| crystal | symmetry | case | method | remark | result |
|---|---|---|---|---|---|
| HfSiO4 | I41/amd | La on Hf's site next to interstitial H, charge -1, spin 1/2, about C1 symmetry, nucleus: O with 1 Si at 1.61 Å, 1 Hf at 2.11 Å and 1 La at 2.34 Å, 2.0 Å from the atom with the most spin | DFT-HSE06 | this charge is never the stable one | principal ¹⁷O hyperfine value (smallest in size) -41.8 MHz; principal ¹⁷O hyperfine value (middle in size) -42.2 MHz; principal ¹⁷O hyperfine value (largest in size) -78.1 MHz; core-polarization part of the isotropic ¹⁷O hyperfine coupling 8.90 MHz |
| alpha-quartz SiO2 | P3_221 | substitutional C impurity at the O site neighboring a substitutional P impurity at the Si site, net spin 1 μB at charge +2 and 2 μB at charge +1, in a metastable form at charge +1 | DD-r²SCAN | one charge is never the lowest (negative U); it has rearranged away from the named sites; the pair isn't bound at some charges; one vibration describes it poorly; such barriers missed their lab check, and real ones can be far lower | Marcus capture barrier (electron capture at charge +2) 0.71 eV |
| bare GaN(10-10) | - | ordered monolayer of the thiol C11H24OS (R-SH → RS* + H*, R = 11-hydroxyundecyl, H* on a surface anion), 2.43 molecules per nm², 2 per cell | rev-vdW-DF2 | - | number of gauche bonds in the tails 0 per cell; mean number of bonds to the surface 1 per molecule; mean bond length from the molecule's S to the surface's Ga 2.29 Å |
| bare Mo(110) | - | Si atom (in C2H6NSi; bonded to N, and to 3 Mo of the surface) of reacted SiH3(NMe2) (split into C2H6NSi (on Mo) and 3 × H (on Mo)), coverage 0.89 per nm² | RPBE ΔSCF on r²SCAN+rVV10 geometries | not checked against measurements; other products may be lower | core-level Si 2p3/2 binding-energy shift (relative to Si bonded to 3 H and N in gaseous SiH3(NMe2), after adding the adsorbate-free surface's work function) -3.06 eV |
| a-In2O3 | - | In atom (with a share of the trapped electrons; neighbours O at 2.13, 2.13, 2.21 and 2.27 Å; nearest metal In at 2.92 Å; 5.44 Å from the defect) at interstitial H (charge -1; as a hydroxyl; nearest metals In at 2.6 Å, In at 2.7 Å, In at 2.7 Å, In at 2.7 Å and In at 2.9 Å) | LAK ΔSCF on r²SCAN geometries | not checked against measurements; a learned potential made the glass; it may ionize in a larger cell; metals trap two of the electrons, and in HSE06 such forms are almost never as stable as charge +1; without the cell's charged background, about 0.2 eV higher per unit of positive charge | core-level In 3d binding-energy shift (relative to its element's mean in the defect-free film) -0.62 eV |
| Si replacing Ga at the 180° (11-20) DW in wurtzite-phase GaN | - | the armchair inversion boundary, charge +1, one defect per 114 Å² of wall | r²SCAN+rVV10 | not checked against measurements; uncorrected for its images' field, which can attract the wall | binding energy to the wall (positive if they attract) 0.131 eV; size of its energy difference between the two domains 0.000 eV |
| clean (100)-oriented MgO surface | - | F atom (in F5W; bonded to W, and to Mg of the surface; one of 3 alike) of the adsorbed product of the step WF6 → WF5* + F*, coverage 0.71 per nm² | r²SCAN on r²SCAN+rVV10 geometries | the product may have lower forms | Bader charge of F (ground state) -0.74 e; Bader charge of F (with the core hole, counting its charge) -0.01 e; adsorbate's gain of Bader electrons with the core hole (which overstates the charge transfer) 0.26; range of the initial-state F 1s shifts over the like atoms (highest less lowest) 0.33 eV |
| the reaction ZrCp2Cl2* + SiI3* → ZrCp2Cl* + SiClI3* on Si-terminated ZrSi2(021) (axes c < a < b) | - | - | RPBE//rev-vdW-DF2 | close to its periodic image, so may depend on the cell's size; only an estimate, as no saddle converged; the top lies below the separated reactants or products | activation barrier from the separately adsorbed reactants 0.81 eV |
| amorphous Ga-Zn oxide (Ga:Zn = 1:2) | - | O atom (bonded to 4 Zn; 2.87 Å from the defect) at an O vacancy (charge 0; the missing O was bonded to 4 Zn; nearest metals Zn at 1.4 Å, Zn at 1.4 Å, Zn at 1.7 Å, Zn at 3.1 Å and Zn at 3.4 Å) | LAK on r²SCAN geometries | such values missed their lab check; a learned potential made the glass | quadrupole coupling C_Q of ¹⁷O 1.87 MHz |
| Bi diffusion along the Σ11 (113)[1-10] symmetric tilt grain boundary in fcc Ir | - | - | DFT-PBEsol | the same calculation in r2SCAN missed its lab check | activation energy including any defect formation (along [1-10]) 2.79 eV; activation energy including any defect formation (along [33-2]) 3.69 eV; activation energy in the easiest direction minus the bulk's -1.04 eV; activation energy in the easiest direction minus the bulk's, plus the segregation energy -1.91 eV |
| gas-phase dissociative electron attachment e⁻ + CrO2(NEtMe)2 → CrO(NEtMe)2 + O⁻ | - | - | r²SCAN-D4//ωB97X-D3(BJ) | not checked against measurements; the double hybrid and the other functionals disagree | thermochemical threshold energy at 0 K 4.22 eV |
| Sr/Si co-doped rocksalt AlN with 4.17% Sr and 4.17% Si on the cation sites | - | stress-free, one quasi-random Al44Sr2Si2N48 cell | DFT-PBEsol | the same calculation in r2SCAN+rVV10 missed its lab check | energy relative to the wurtzite phase 316.4 meV per formula unit |